DFT results

formula  case  theory  remark  result
a-Si3N4 slab terminated by NH2 (4.3 nm⁻²) and NH (4.3 nm⁻²)  (cyclopentadienyl)tris(dimethylamido)hafnium adsorbed on a full inhibitor layer of 2,2,6,6-tetramethyl-3,5-heptanedione (enol) (bound by Hthd + NH2* → C11H19O2* + NH3; 1.7 per nm²), 1.16 nm² cell, gas at 10 Pa  transition-state theory on rev-vdW-DF2//r2SCAN+rVV10  not checked against measurements; one patch of a glass that a learned potential made; the slab has a lower form; with estimated vibrations  log10 of the equilibrium fractional coverage by the intact molecule, ignoring reactions (250 °C) -9.6
pristine (100) surface of TiN  bis(tert-butylimido)bis(dimethylamido)molybdenum adsorbed on a full inhibitor layer of acetic acid (bound by AcOH → C2H3O2* + ½ H2; 5.6 per nm²), 1.78 nm² cell, gas at 10 Pa  transition-state theory on r2SCAN+rVV10  not checked against measurements; its electronic state is in doubt; with estimated vibrations  log10 of the equilibrium fractional coverage by the intact molecule, ignoring reactions (250 °C) -10.8
a-SiO2 (4.1 OH/nm²)  MoCl5 adsorbed on a full inhibitor layer of dichlorodimethylsilane (bound by SiMe2Cl2 + H* → SiC2H6Cl* + HCl; 2.8 per nm²), less one molecule per cell,, 1.45 nm² cell, gas at 10 Pa  transition-state theory on HSE06-D3(BJ)//r2SCAN+rVV10  not checked against measurements; one patch of a glass that a learned potential made; the slab has a lower form; with estimated vibrations  log10 of the equilibrium fractional coverage by the intact molecule, ignoring reactions (400 °C) -7.2
bare Ru(0001)  bis(cyclopentadienyl)ruthenium adsorbed on a full inhibitor layer of pyridine (bound by pyridine → pyridine*; 2.5 per nm²), 1.57 nm² cell, gas at 10 Pa  transition-state theory on optB88-vdW//r2SCAN+rVV10  not checked against measurements; with estimated vibrations  log10 of the equilibrium fractional coverage by the intact molecule, ignoring reactions (250 °C) -4.9
bare W(110)  bis(ethylcyclopentadienyl)ruthenium adsorbed on a full inhibitor layer of bis(dimethylamino)dimethylsilane (bound by SiMe2(NMe2)2 → SiC4H12N* + C2H6N*; 1.3 per nm²), less one molecule per cell,, 1.48 nm² cell, gas at 10 Pa  transition-state theory on optB88-vdW//r2SCAN+rVV10  not checked against measurements; with estimated vibrations  log10 of the equilibrium fractional coverage by the intact molecule, ignoring reactions (250 °C) 0.0
a-Al2O3 (7.2 OH/nm²)  tetrakis(dimethylamido)hafnium adsorbed on a full inhibitor layer of butylphosphonic acid (bound by BuPO3H2 + OH* → PC4H10O3* + H2O; 5.4 per nm²), less one molecule per cell,, 1.11 nm² cell, gas at 10 Pa  transition-state theory on ωB97M-V//r2SCAN+rVV10  not checked against measurements; one patch of a glass that a learned potential made; the reference layer relaxed to a lower form; the slab has a lower form; with estimated vibrations  log10 of the equilibrium fractional coverage by the intact molecule, ignoring reactions (250 °C) -5.9
a-HfO2 (6.7 OH/nm²)  bis(cyclopentadienyl)dimethylhafnium adsorbed on a full inhibitor layer of (dimethylamino)trimethylsilane (bound by SiMe3(NMe2) + H* → SiC3H9* + C2H7N; 2.5 per nm²), less one molecule per cell,, 1.19 nm² cell, gas at 10 Pa  transition-state theory on HSE06-D3(BJ)//r2SCAN+rVV10  not checked against measurements; one patch of a glass that a learned potential made; with estimated vibrations  log10 of the equilibrium fractional coverage by the intact molecule, ignoring reactions (250 °C) -2.5
bare (110) face of molybdenum  MoCl5 adsorbed on a full inhibitor layer of bis(dimethylamino)dimethylsilane (bound by SiMe2(NMe2)2 → SiC6H17N2* + ½ H2; 2.0 per nm²), 1.54 nm² cell, gas at 10 Pa  transition-state theory on rev-vdW-DF2//r2SCAN+rVV10  not checked against measurements; the adsorbed precursor is ionized, so this holds only at about one per cell; with estimated vibrations  log10 of the equilibrium fractional coverage by the intact molecule, ignoring reactions (400 °C) 0.0
bare (111) face of copper  H2O adsorbed on a full inhibitor layer of acetic acid (bound by AcOH → C2H3O2* + ½ H2; 6.7 per nm²), 1.48 nm² cell, gas at 10 Pa  transition-state theory on r2SCAN+rVV10  this method missed its lab check on layers' densities and losses; includes a rearrangement of the surface  log10 of the equilibrium fractional coverage by the intact molecule, ignoring reactions (250 °C) -8.6
hydroxylated monoclinic ZrO2(-111), with 4.5 bridging OH per nm²  H2 adsorbed on a full inhibitor layer of acetic acid (bound by AcOH + OH* → C2H3O2* + H2O; 4.5 per nm²), 1.33 nm² cell, gas at 10 Pa  transition-state theory on r2SCAN+rVV10  this method missed its lab check on layers' densities and losses  log10 of the equilibrium fractional coverage by the intact molecule, ignoring reactions (250 °C) -7.5